DFT results

* LaY₆Ni₃ in Cmc2₁, no. 36: r²SCAN formation enthalpy -0.18 eV atom⁻¹
* Cu₃Zn(OH)₆Cl₂ in P3̄m1, no. 164: r²SCAN+rVV10 nearest-neighbour bond length d(O–H) 0.98 Å, nearest-neighbour bond length d(Cu–O) 1.96 Å, nearest-neighbour bond length d(Zn–O) 2.11 Å, nearest-neighbour bond length d(H–Cl) 2.27 Å
* Au₂AgAl in P4/mmm, no. 123: r²SCAN plasma frequency ω_p 7.77 eV, rms electron group velocity at E_F 12.6 ×10⁵ m/s, product of electrical resistivity ρ and carrier mean free path λ 10.5 ×10⁻¹⁶ Ω m², minimum plasma frequency 7.11 eV, maximum plasma frequency 8.08 eV, product of bulk resistivity and mean free path (ρ_0λ) along the optimal axis 9.77 ×10⁻¹⁶ Ω m²
* MgV₂Ni₉ in P4/mmm, no. 123: r²SCAN ε″ (interband, 0.5 eV) 35, ε″ (interband, 0.75 eV) 62, ε″ (interband, 1 eV) 60, ε″ (interband, 1.25 eV) 59, ε″ (interband, 1.5 eV) 55, ε″ (interband, 2 eV) 43
* ZrNb₃Sn₂C₂ in P3m1, no. 156: r²SCAN plasma frequency ω_p 4.80 eV, rms electron group velocity at E_F 5.22 ×10⁵ m/s, product of electrical resistivity ρ and carrier mean free path λ 13.3 ×10⁻¹⁶ Ω m², minimum plasma frequency 2.77 eV, maximum plasma frequency 5.54 eV, product of bulk resistivity and mean free path (ρ_0λ) along the optimal axis 10.3 ×10⁻¹⁶ Ω m²
* BaPb2(CO3)2F2 in R-3m: GW (G0W0@r²SCAN) calculated band-gap energy 6.50 eV
* C6H9F6NdO9 in P-1: r²SCAN+rVV10 hole effective mass at 4 degrees from the direction perpendicular to the bc plane 14 m_0, effective mass of holes at 2° to the c-axis 24 m_0
* K₃PmHo₂S₆ in C2/m, no. 12: r²SCAN+rVV10 energy offset between the first and second valence bands 0.00 eV